Q: What does r²SCAN+rVV10 give for the etch step (*Si)2(*SiH)Si(OH) + HF(g) + H2O(g) → (*Si)2SiF(OH) + *SiH2 + H2O(g) (HF breaking the Si-Si dimer bond, with H2O as the proton's relay) on silicon (100)-(2×1) whose dimers each hold one OH and one hydrogen, with all OH on the same side of the row (1.18 nm² cell) (remark: not checked against measurements)?
A: The initial-state coadsorption energy E<sub>coads</sub> for both molecules (negative values indicate binding) is -1.19 eV and the ΔE (separated reactants → separated products) is -1.52 eV.